Simulation summary

| compound | case | functional | result |
|---|---|---|---|
| AlH(CH3)2 + HBr → AlH(CH3)Br + CH4 (gas-phase protonolysis) | - | ωB97X-D3(BJ) | Al-C distance (reacting bond in the first reactant) 1.95 Å; Al-C Mayer bond order (reacting bond in the first reactant) 1.06; Hirshfeld charge on the Al in the first reactant 0.55 e; H-Br distance (reacting bond in the second reactant) 1.42 Å; H-Br Mayer bond order (reacting bond in the second reactant) 0.99 |
| reactant complex of the gas-phase ligand exchange PtH(MeCp)(CH3)2 + AlH3 → PtH2(MeCp)(CH3) + AlH2(CH3) | singlet | ωB97X-D3(BJ) | Al-C distance (bond that the reaction forms) 3.07 Å; Al-C Mayer bond order (bond that the reaction forms) 0.04 |
| reactant complex of the gas-phase protolysis Al(CH3CH(CH3)O)(CH3)2 + N2H4 → Al(CH3CH(CH3)O)(NH2NH)(CH3) + CH4 | singlet | ωB97X-D3(BJ) | Al-C distance (bond that the reaction breaks) 1.97 Å; Al-C Mayer bond order (bond that the reaction breaks) 1.09; H-N distance (bond that the reaction breaks) 1.02 Å; H-N Mayer bond order (bond that the reaction breaks) 0.94; Al-N distance (bond that the reaction forms) 2.08 Å; Al-N Mayer bond order (bond that the reaction forms) 0.54 |